Computed values

formula, system, method, remark, result
InGaZnO4 in the amorphous state, "Zn atom (bonded to 4 O; 3.32 Å from the defect) at an O vacancy with one H 4.0 Å away (charge -1; as H on metal; the missing O was bonded to 1 In, 1 Ga and 1 Zn; the metals nearest to the vacant site are Ga at 1.4 Å, In at 1.7 Å, Zn at 2.2 Å, Zn at 3.3 Å and In at 3.5 Å)", HSE06 on r²SCAN geometries, "such values missed their lab check; a learned potential made the glass; metals trap two of the electrons, and in HSE06 such forms are almost never as stable as charge +1; the sign means little, as η is near 1", ⁶⁷Zn quadrupole coupling C_Q (eQV_zz/h) -16.3 MHz
amorphous In-Zn-O with In:Zn = 1:2, "Zn atom (bonded to 4 O; 3.79 Å from the defect) at interstitial H (charge -1; as H on metal; nearest metals Zn at 1.8 Å, In at 2.0 Å, Zn at 2.8 Å, Zn at 3.0 Å and In at 3.0 Å)", LAK on r²SCAN geometries, such values missed their lab check; a learned potential made the glass; usually not the lowest form at this charge, ⁶⁷Zn quadrupole coupling C_Q (eQV_zz/h) -12.9 MHz
a-In–Ga–Zn–O with cation ratio In:Ga:Zn = 2:1:2, "Zn atom (neighbours O at 1.98, 2.00 and 2.00 Å; H at 1.65 Å; nearest metal In at 2.94 Å; 1.65 Å from the defect) at interstitial H (charge -1; as H on metal; nearest metals Zn at 1.7 Å, Ga at 2.0 Å, Zn at 2.0 Å, Ga at 3.1 Å and Zn at 3.2 Å)", LAK on r²SCAN geometries, such values missed their lab check; a learned potential made the glass; usually not the lowest form at this charge, ⁶⁷Zn quadrupole coupling C_Q (eQV_zz/h) -15.1 MHz; asymmetry parameter of the nuclear quadrupole interaction 0.67
amorphous In-Zn-O with In:Zn = 1:5, "Zn atom (bonded to 4 O; 3.21 Å from the defect) at interstitial H (charge -1; as H on metal; nearest metals Zn at 1.7 Å, Zn at 1.7 Å, Zn at 2.9 Å, Zn at 3.1 Å and Zn at 3.2 Å)", HSE06 on r²SCAN geometries, such values missed their lab check; a learned potential made the glass; usually not the lowest form at this charge, ⁶⁷Zn quadrupole coupling C_Q (eQV_zz/h) -23.9 MHz
amorphous Ga-Zn oxide (Ga:Zn = 1:2), "Zn atom (bonded to 4 O; 3.52 Å from the defect) at interstitial H (charge -1; as H on metal; nearest metals Ga at 1.5 Å, Ga at 2.6 Å, Zn at 2.9 Å, Zn at 3.0 Å and Ga at 3.1 Å)", LAK on r²SCAN geometries, such values missed their lab check; a learned potential made the glass; usually not the lowest form at this charge; includes a lasting rearrangement of the glass, ⁶⁷Zn quadrupole coupling C_Q (eQV_zz/h) 24.6 MHz
a-In–Ga–Zn–O with cation ratio In:Ga:Zn = 1:4:1, "Zn atom (bonded to 4 O; 3.30 Å from the defect) at an O vacancy (charge +2; the missing O was bonded to 2 Ga and 2 Zn; nearest metals Ga at 2.0 Å, Zn at 2.4 Å, Ga at 2.8 Å, Zn at 2.9 Å and Zn at 3.3 Å)", HSE06 on r²SCAN geometries, such values missed their lab check; a learned potential made the glass, ⁶⁷Zn quadrupole coupling C_Q (eQV_zz/h) 17.1 MHz
amorphous In-Ga-Zn oxide (In:Ga:Zn = 3:2:1), "Zn atom (bonded to 4 O; 3.32 Å from the defect) at interstitial H (charge -1; as H on metal; nearest metals Zn at 1.8 Å, In at 1.8 Å, In at 2.7 Å, Zn at 3.3 Å and Zn at 3.3 Å)", r²SCAN, such values missed their lab check; a learned potential made the glass; usually not the lowest form at this charge, ⁶⁷Zn quadrupole coupling C_Q (eQV_zz/h) 8.9 MHz; asymmetry parameter of the nuclear quadrupole interaction 0.68
amorphous In-Zn oxide (In:Zn = 1:1), "Zn atom (bonded to 4 O; 2.85 Å from the defect) at an O vacancy with one H 2.3 Å away (charge -1; as H on metal; the missing O was bonded to 1 In and 3 Zn; the metals nearest to the vacant site are In at 1.9 Å, Zn at 2.0 Å, Zn at 2.2 Å, Zn at 2.2 Å and In at 3.0 Å)", LAK on r²SCAN geometries, "such values missed their lab check; a learned potential made the glass; it may ionize in a larger cell; metals trap two of the electrons, and in HSE06 such forms are almost never as stable as charge +1", ⁶⁷Zn quadrupole coupling C_Q (eQV_zz/h) 18.5 MHz
amorphous In-Zn-O with In:Zn = 1:3, "Zn atom (bonded to 4 O; 3.37 Å from the defect) at an O vacancy holding one H (charge -1; as H on metal; the missing O was bonded to 3 In and 1 Zn; nearest metals Zn at 1.8 Å, In at 1.9 Å, Zn at 2.0 Å, In at 2.8 Å and In at 3.7 Å)", LAK on r²SCAN geometries, "such values missed their lab check; a learned potential made the glass; it may ionize in a larger cell; metals trap two of the electrons, and in HSE06 such forms are almost never as stable as charge +1; includes a lasting rearrangement of the glass", ⁶⁷Zn quadrupole coupling C_Q (eQV_zz/h) -33.1 MHz
a-In–Ga–Zn–O with cation ratio In:Ga:Zn = 2:1:3, "Zn atom (bonded to 4 O; 2.49 Å from the defect) at an O vacancy (charge 0; the missing O was bonded to 1 In and 2 Zn; nearest metals Zn at 1.2 Å, In at 1.8 Å, Zn at 2.5 Å, Zn at 3.3 Å and Zn at 3.3 Å)", LAK on r²SCAN geometries, "such values missed their lab check; a learned potential made the glass; the sign means little, as η is near 1", ⁶⁷Zn quadrupole coupling C_Q (eQV_zz/h) 25.8 MHz
amorphous Ga-Zn oxide (Ga:Zn = 1:5), "Zn atom (bonded to 4 O at 1.90 to 2.00 Å), defect-free, quenched sample 7", HSE06 on r²SCAN geometries, such values missed their lab check; a learned potential made the glass, ⁶⁷Zn quadrupole coupling C_Q (eQV_zz/h) -12.0 MHz
a-In–Ga–Zn–O with cation ratio In:Ga:Zn = 3:1:2, "Zn atom (bonded to 4 O; to 5 O without the defect; 3.70 Å from the defect) at an O vacancy with one H 3.3 Å away (charge -1; as H on metal; the missing O was bonded to 3 In and 1 Zn; the metals nearest to the vacant site are In at 1.7 Å, In at 2.1 Å, In at 2.5 Å, In at 2.7 Å and Zn at 3.7 Å)", LAK on r²SCAN geometries, "such values missed their lab check; a learned potential made the glass; it may ionize in a larger cell; metals trap two of the electrons, and in HSE06 such forms are almost never as stable as charge +1", ⁶⁷Zn quadrupole coupling C_Q (eQV_zz/h) -16.3 MHz
amorphous Ga-Zn-O with Ga:Zn = 1:1, "Zn atom (bonded to 4 O; 3.84 Å from the defect) at an O vacancy (charge +2; the missing O was bonded to 2 Ga and 2 Zn; nearest metals Ga at 1.8 Å, Ga at 2.0 Å, Zn at 2.1 Å, Zn at 2.6 Å and Zn at 3.4 Å)", LAK on r²SCAN geometries, such values missed their lab check; a learned potential made the glass, ⁶⁷Zn quadrupole coupling C_Q (eQV_zz/h) 19.5 MHz
amorphous In-Ga-Zn oxide (In:Ga:Zn = 1:3:6), "Zn atom (with a share of the trapped electrons; neighbours O at 1.98, 2.04 and 2.18 Å; nearest metal Ga at 2.61 Å; 1.67 Å from the defect) at an O vacancy (charge 0; the missing O was bonded to 1 Ga and 3 Zn; nearest metals Ga at 1.6 Å, Zn at 1.7 Å, Zn at 1.8 Å, Zn at 2.7 Å and Zn at 3.0 Å)", HSE06 on r²SCAN geometries, such values missed their lab check; a learned potential made the glass, ⁶⁷Zn quadrupole coupling C_Q (eQV_zz/h) 18.3 MHz; asymmetry parameter of the nuclear quadrupole interaction 0.68
a-In–Ga–Zn–O with cation ratio In:Ga:Zn = 2:3:1, "Zn atom (bonded to 4 O; to 5 O without the defect; 2.57 Å from the defect) at an O vacancy with one H 3.0 Å away (charge -1; as H on metal; the missing O was bonded to 2 Ga and 1 Zn; the metals nearest to the vacant site are Zn at 1.8 Å, In at 2.0 Å, In at 2.5 Å, Ga at 3.3 Å and Ga at 3.5 Å)", r²SCAN, "such values missed their lab check; a learned potential made the glass; metals trap two of the electrons, and in HSE06 such forms are almost never as stable as charge +1; includes a lasting rearrangement of the glass", ⁶⁷Zn quadrupole coupling C_Q (eQV_zz/h) 11.0 MHz; asymmetry parameter of the nuclear quadrupole interaction 0.29
amorphous In-Ga-Zn oxide (In:Ga:Zn = 1:1:2), "Zn atom (bonded to 4 O; to 5 O without the defect; 2.90 Å from the defect) at interstitial H (charge -1; as H on metal; nearest metals Zn at 1.6 Å, Ga at 1.8 Å, Zn at 2.9 Å, Ga at 3.0 Å and Ga at 3.3 Å)", LAK on r²SCAN geometries, such values missed their lab check; a learned potential made the glass; usually not the lowest form at this charge; includes a lasting rearrangement of the glass, ⁶⁷Zn quadrupole coupling C_Q (eQV_zz/h) -23.5 MHz
amorphous In-Zn oxide (In:Zn = 2:1), "Zn atom (bonded to 5 O; 3.46 Å from the defect) at interstitial H (charge -1; as H on metal; nearest metals In at 1.8 Å, Zn at 2.2 Å, Zn at 2.5 Å, In at 2.7 Å and In at 3.0 Å)", r²SCAN, such values missed their lab check; a learned potential made the glass; usually not the lowest form at this charge; includes a lasting rearrangement of the glass, ⁶⁷Zn quadrupole coupling C_Q (eQV_zz/h) 13.3 MHz; asymmetry parameter of the nuclear quadrupole interaction 0.21
amorphous In-Ga-Zn oxide (In:Ga:Zn = 1:1:4), "Zn atom (bonded to 4 O; 4.00 Å from the defect) at interstitial H (charge -1; as H on metal; nearest metals Zn at 1.6 Å, Zn at 1.7 Å, In at 2.9 Å, In at 2.9 Å and Zn at 3.0 Å)", r²SCAN, such values missed their lab check; a learned potential made the glass; usually not the lowest form at this charge, ⁶⁷Zn quadrupole coupling C_Q (eQV_zz/h) 43.3 MHz; asymmetry parameter of the nuclear quadrupole interaction 0.21